rev-vdW-DF2//r2SCAN+rVV10 predicts that the etch step Cl2(g) → 2 Cl (each on 1 Si) (Cl2 breaking its Cl-Cl bond) on p(2×2) asymmetric-dimer reconstruction of bare Si(100) (surface area of 1.18 nm² per cell) (remark: not checked against measurements) has a product energy with respect to the separated reactants of -4.94 eV and a product energy relative to the isolated reactants, at the most favourable site found of -4.89 eV.
optB88-vdW//rev-vdW-DF2 predicts that the reaction CH2CH2OH* → CH2CHOH* + H* on Ru(0001) (remark: not checked against measurements) has a reaction energy at infinite separation of the adsorbed species of -0.28 eV.
r2SCAN+rVV10//rev-vdW-DF2 predicts that the reaction Al(C2H5)(EtCp)* → Al(C2H5)* + (EtCp)* on Al/Ni-terminated NiAl(110) (remark: this method puts whole depositions too far uphill) has a reaction energy at infinite separation of the adsorbed species of -0.25 eV.
r2SCAN+rVV10//rev-vdW-DF2 gives CO* dissociation to C* and O* on Al$_{3}$Ti(110) terminated by Al (remark: not checked against measurements) a reaction energy at infinite separation of the adsorbed species of -1.33 eV.
ωB97M-V//r2SCAN+rVV10 gives the reaction [C4H9O3P]H* + Hf(MeCp)2Me(OMe) → [C4H9O3P]Hf(MeCp)2(OMe)* + CH4 (Hf(MeCp)2Me(OMe) = methoxo(methyl)bis(methylcyclopentadienyl)hafnium) at a full inhibitor layer of butylphosphonic acid (bound by BuPO3H2 + OH* → PC4H10O3* + H2O; 3.4 per nm²) on a-SiO$_{2}$ with a surface OH coverage of 4.1 per nm² (A = 1.45 nm² per cell) (remark: not checked against measurements; a spectator ligand has slipped on or left its metal; one patch of a glass that a learned potential made; the slab has a lower form) a reaction energy before product desorption, relative to the separated reactants of -2.31 eV.
RPBE//rev-vdW-DF2 predicts that hydrogen abstraction from H$_{2}$O$_{2}$* by iPr-amd* yielding OOH* and HiPr-amd* on the (111) surface of copper (HiPr-amd: N,N'-diisopropylacetamidine, iPr-amd: N,N'-diisopropylacetamidinate) (remark: not checked against measurements) has a reaction energy at infinite separation of the adsorbed species of -0.31 eV.
optB88-vdW//rev-vdW-DF2 predicts that the reaction Mo((CH3)3CNH)(NH)* → Mo((CH3)3CNH2)N* on Mo/N-terminated β-Mo2N(001) (remark: this method puts whole depositions too far uphill) has a reaction energy at infinite separation of the adsorbed species of 0.78 eV.
rev-vdW-DF2//r2SCAN+rVV10 predicts that the etch step *TiCl2 + *Cl → TiCl3(g) (the Ti is an adatom, and takes Cl from the terrace) on (0001) surface of titanium carrying 5.1 Cl per nm² on the terrace (surface area of 1.19 nm² per cell) (remark: not checked against measurements; its electronic state is in doubt; r2SCAN+rVV10's magnetism here may be an artefact; the product is barely a minimum) has a ΔE$_{rxn}$ (to adsorbed products) of 0.27 eV.
optB88-vdW//rev-vdW-DF2 gives the reaction CHNH$_{2}$* → CNH$_{2}$* + H* on Ru/Si-terminated CsCl-type RuSi(110) (remark: not checked against measurements) a reaction energy at infinite separation of the adsorbed species of 0.15 eV.
PBE0-D3(BJ) on r2SCAN+rVV10 geometries gives the reaction P-O + NH3 → P-NH2 + H-O of one molecule with one P-O bond in BPSG dielectric containing three boron and two phosphorus atoms per 14 silicon atoms (represented by Si$_{28}$B$_{6}$P$_{4}$O$_{75}$) (local environment of one typical 1.56 Å bond: 4 O around the attacked P, 1 P and 1 Si around the departing O, with a 151° bond angle at the latter) (remark: the same calculation in r2SCAN+rVV10 missed its lab check on reaction energies; the glass is a bond-switching model) an energy of the product minus that of the free molecule plus the empty glass of -0.10 eV.
rev-vdW-DF2//r2SCAN+rVV10 predicts that the etch step *Ga + *OH + HCl(g) → *Ga-Cl + H2O(g) (HCl turning OH into H2O) on GaN(0001) surface with 3/4 ML OH and 1/4 ML H$_{2}$O atop the surface Ga atoms (surface area of 1.05 nm² per cell) (remark: not checked against measurements; the polar slab has an unscreened field; the surface is metastable, as it has a lower form) has a reaction energy ΔE = E(separated products) − E(separated reactants), best site found of -0.57 eV.
r2SCAN+rVV10//rev-vdW-DF2 gives the surface reaction CH$_{2}$C(O)CHC(CH)O(ads) + O(ads) → CH$_{2}$C(O)CHC(C)O(ads) + OH(ads) on Rh(211) (remark: not checked against measurements; the slab's lower magnetic state isn't used) a reaction energy at infinite separation of the adsorbed species of -0.42 eV.
RPBE//rev-vdW-DF2 gives the reaction Al(CH3)Br2* → AlBr2* + CH3* on Mo(111) (remark: this method puts whole depositions too far uphill) a reaction energy at infinite separation of the adsorbed species of 0.10 eV.
r2SCAN+rVV10 predicts that the reaction [C6H4N3]* + MoO2Cl2 → Cl* + [C6H4N3]MoO2Cl at a full inhibitor layer of benzotriazole (bound by benzotriazole + NH2* → C6H4N3* + NH3; 3.4 per nm²), less one molecule per cell, on amorphous Si3N4 with 4.3 NH2 and 4.3 NH per nm² (1.16 nm² cell) (remark: not checked against measurements; its edge-sharing tetrahedra may be unusually reactive; one patch of a glass that a learned potential made; the slab has a lower form) has a reaction energy before product desorption, relative to the separated reactants of -0.21 eV and a ΔE$_{rxn}$ (separated reactants → separated products) of 0.51 eV.
rev-vdW-DF2 gives cyclo[CH$_{2}$CH$_{2}$CH$_{2}$CH$_{2}$CH$_{2}$CH]* → cyclo[CH$_{2}$CH$_{2}$CH$_{2}$CH$_{2}$CHCH]* + H* on Ir(211) (remark: not checked against measurements) a reaction energy at infinite separation of the adsorbed species of -0.74 eV.
RPBE//rev-vdW-DF2 gives CH$_{2}$C* → CHC* + H* on Co/Si-terminated CoSi(100) (remark: not checked against measurements) a reaction energy at infinite separation of the adsorbed species of 0.52 eV.
RPBE//rev-vdW-DF2 predicts that the reaction SiICH3* → CH3* + SiI* on Si-terminated tetragonal WSi2(112) (remark: not checked against measurements) has a reaction energy at infinite separation of the adsorbed species of -0.32 eV.
r2SCAN+rVV10//rev-vdW-DF2 predicts that the reaction Ti(N(CH3)2)2(NH2)Cl2* → Ti(N(CH3)2)2(NH)Cl2* + H* on N/Ti-terminated TiN(100) (remark: this method puts whole depositions too far uphill) has a reaction energy at infinite separation of the adsorbed species of 0.41 eV.
rev-vdW-DF2//r2SCAN+rVV10 gives the reaction O-H* + O-HfBr3* → (O)2HfBr2* + HBr (later ligand exchange; following O-H* + HfBr4 → O-HfBr3* + HBr; the grafted Hf is bonded to two O and one OH of the surface) on hydroxylated monoclinic HfO$_{2}$($\bar{1}$11) with 2.3 terminal and 2.3 bridging OH/nm² (A = 1.31 nm² per surface cell) (remark: not checked against measurements) an energy change of reaction to the separated products at the most favorable site identified of 1.63 eV.
r2SCAN+rVV10//rev-vdW-DF2 predicts that the reaction SiF3* → SiF2* + F* on Ni/Si-terminated NiSi(010) (axes b < a < c) (remark: not checked against measurements) has a reaction energy at infinite separation of the adsorbed species of -0.42 eV.
r2SCAN on r2SCAN+rVV10 geometries predicts that the reaction Si-Si + NH3 → Si-NH2 + H-Si of one molecule with one Si-Si bond in hydrogenated amorphous silicon carbide (SiC:H) with 42% H (modelled as Si40C44H60) (mean over 3 typical bonds) (remark: the same calculation in r2SCAN+rVV10 missed its lab check on reaction energies; the glass is a bond-switching model; many such bonds gave no path; at some sites the attacked bond doesn't fully break) has an energy of the product minus that of the free molecule plus the empty glass of 1.41 eV.
optB88-vdW//r2SCAN+rVV10 predicts that the reaction MoO2Cl2 → MoOCl2* + O* at a full inhibitor layer of 3-hexyne (bound by hexyne → C6H9* + ½ H2; 3.4 per nm²) on bare W(110) surface (A = 1.48 nm² per cell) (remark: not checked against measurements) has a reaction energy before product desorption, relative to the separated reactants of -2.86 eV.
rev-vdW-DF2 gives the reaction Co(iPr-amd)2* + H* → Co(iPr-amd)* + HiPr-amd* on Si-terminated CoSi2(111) (HiPr-amd: N,N'-diisopropylacetamidine, iPr-amd: N,N'-diisopropylacetamidinate) (remark: this method puts whole depositions too far uphill) a reaction energy at infinite separation of the adsorbed species of -2.46 eV.
rev-vdW-DF2 predicts that CH$_{2}$C(O)CHC(CH$_{2}$)O(a) → CH$_{2}$C(O)CHC(CH)O(a) + H(a) on the Co(0001) facet (remark: not checked against measurements) has a reaction energy at infinite separation of the adsorbed species of 0.21 eV.